{"formula": "InCu₂Ho₂", "sg": "P4/mbm, No. 127", "xc": "r2SCAN meta-GGA", "wavelength (dip in reflectance) [nm]": 520, "reflectance (dip in reflectance) [%]": 43}